First-principles data

crystal	symmetry	case	method	result
Zr2PS2	R-3m, No. 166	-	rVV10	density of electronic states g(E) within roughly 0.4 eV on either side of the Fermi level 0.357 states/eV per atom
La2Sc4Ge3O2	I4/mmm	-	hybrid DFT (HSE06)	density of electronic states g(E) within roughly 0.4 eV on either side of the Fermi level 0.483 states/eV per atom
Ca4PdN2	Cmcm, No. 63	-	DFT (r2SCAN)	theoretical widest gap in the density of states around EF 0.770 eV; theoretical occupied-unoccupied gap 0.770 eV
HfIrRh2	P4/mmm, No. 123	Co at the Rh position, 1 in 16	DFT (r2SCAN)	density of electronic states g(E) within roughly 0.4 eV on either side of the Fermi level 0.789 states/eV per atom; degree of spin polarisation around EF -1.89 %